Calculated properties

Calculations on Im-3m Mo(100) on P63/mmc BaNiO3(10-10) with r2SCAN+rVV10 (remark: this method failed a lab check: work of separation) yield a W_sep of 3.06 J m-2. With r2SCAN+rVV10, we obtain for a hexagonal Ru(10-10)/β-Mo2N(100) junction a W_sep of 4.39 J m-2, a shortest interfacial contact distance of 2.12 Å and a CPD of 0.857 eV. Calculations on a rhombohedral SmSI(0001)/cubic Si(111) junction with r2SCAN+rVV10 yield a shortest interfacial contact distance of 3.60 Å. With HSE06 + spin-orbit coupling, we obtain for the Ge/Hg0.3125Cd0.0625Mg0.625S heterojunction on a (110) Ge substrate (remark: this method failed a lab check: barrier for electrons) a conduction band lineup (second layer measured from the first layer) of -0.396 eV. Calculations on Fm-3m SrO(100) on F-43m InAs(110) with r2SCAN+rVV10 with HSE06 band edges yield a valence band lineup (film measured from the substrate) of -2.03 eV and a conduction band lineup (film measured from the substrate) of 2.46 eV. Calculations on monolayer α-In2Se3 (octahedral In down) on graphite with r2SCAN+rVV10 yield an unrelaxed work of separation W_sep of 0.304 J m-2, an interlayer spacing at the contact of 3.46 Å, a contact work function of 4.31 eV and an E_vac(with sheet) − E_vac(without sheet) of -0.338 eV. Calculations on a fcc Al(100)/hexagonal NbAu2(11-20) junction, lattice match 3 with r2SCAN+rVV10 yield a W_sep of 3.47 J m-2, a shortest interfacial contact distance of 2.47 Å and a CPD of -0.700 eV. With r2SCAN+rVV10, we obtain for an orthorhombic Na2S5(110)/cubic GaAs(110) junction a W_sep of 0.452 J m-2, a shortest interfacial contact distance of 2.23 Å and a dipole-induced potential shift at the interface of -1.16 eV.